Computed values

r²SCAN run on orthorhombic Cu1 H3 Sr1 [Cmc21] finished: volume = 12 Å³ per atom
GGA-PBEsol run on tetragonal Ag1 Hf1 Ta1 [P4/nmm] finished: mean density of states in a window of roughly ±0.2 eV centred on EF = 0.819 states/eV per atom, Hill-averaged shear modulus GH = 62.29 GPa, Hill Young's modulus EH = 164.3 GPa, single-crystal elastic constant C11 = 206.8 GPa, single-crystal elastic constant C12 = 116.6 GPa, single-crystal elastic constant C13 = 126.4 GPa